V2MoTe6 [C2/m], +0.75% uniaxial strain along [100]
functional: r²SCAN+D3(BJ)
DOS near E_F (about ±0.2 eV): 0.348 states/eV per atom

PbHgSn2SeS3 [Cm, No. 8]
functional: PBEsol
average Hg-site bond length (6 nearest neighbors): 2.891 Å

Hf3SnSi [Cmmm]
functional: PBEsol
remark: doubtful
volume: 19.6 A^3/atom

Al8C2S7O [Cm, No. 8], biaxial ε_∥ = -0.75%, (010) plane
functional: r2SCAN
volume: 18.4 A^3/atom

Sc4CoZnAlGa [R3m, No. 160]
functional: r2SCAN
E_f: -0.51 eV/atom

In4PAsSb2 [P-4m2]
functional: r2SCAN
unit cell dimension a: 4.440 Å
unit-cell edge length c: 12.59 Å
ρ: 5.410 g cm⁻³
mean NN distance: 2.686 Å

Rh7Ag [Fm-3m], +2.4% biaxial strain in the (001) plane
functional: r2SCAN
ρ: 11.93 g cm⁻³
mean NN distance: 2.711 Å
minimum first-shell distance around Rh: 2.711 Å
distance from rhodium to the furthest atom in its first coordination sphere: 2.777 Å
(001) out-of-plane strain: -2.550 %

Li2Lu2Pd2PbSi [R3m, No. 160]
functional: r2SCAN
E_f: -0.69 eV/atom

CrFCl2 [Immm, No. 71], (001) in-plane biaxial strain of +2%, no out-of-plane cell relaxation
functional: HSE06
total magnetic moment per atom: 0.75 μB per atom

AuInSnTe4 [I-4, No. 82]
functional: mTASK
computed band gap: 0.96 eV

Mo2NbSnS8 [Amm2, No. 38], uniaxial strain ε = -2.4% along [001]
functional: r²SCAN+D3(BJ)
volume: 19.5 A^3/atom

La2LiAuIn4 [Amm2, No. 38]
functional: r2SCAN
DOS near E_F (about ±0.2 eV): 0.490 states/eV per atom